First-principles data

[SevenNet-l3i5 (machine-learned potential)] Zn2SnGeSb4 (I-4): frequency of the lowest Γ-point optical mode (negative values denote imaginary frequencies) = 34.39 cm-1
[MN12-SX] orthorhombic Na3S2Se2Ta (Fmm2, orthorhombic): theoretical minimum direct band gap = 2.720 eV
[hybrid DFT (HSE06)] monoclinic Ag3CuIn2 (Pm, monoclinic) (remark: without LO-TO splitting): maximum zone-center phonon frequency (no LO-TO splitting) = 165 cm-1
[SevenNet-0 (machine-learned potential)] rhombohedral CSSc2 (R3m, rhombohedral), +2% biaxial strain parallel to (0001): average volume per atom = 15.7 Å³ per atom
[hybrid DFT (HSE06)] Hf2TiZrN4 (P2/m): average volume per atom = 11.2 Å³ per atom
[MACE-MPA-0 (machine-learned potential)] cubic Ba2ErO6P (Fm-3m, cubic): average volume per atom = 13.0 Å³ per atom
[hybrid DFT (HSE06)] rhombohedral La2PtTe (R-3m, rhombohedral) (remark: without LO-TO splitting): maximum zone-center phonon frequency (no LO-TO splitting) = 143 cm-1
[PBEsol+DMFT] orthorhombic B2CoMn3 (Fmm2, orthorhombic), using the PdMn3B2 cell parameters: largest lasting magnetic moment of any d shell in the paramagnetic regime = 2.588 Bohr magnetons, max. d-shell μ_inst = 3.055 Bohr magnetons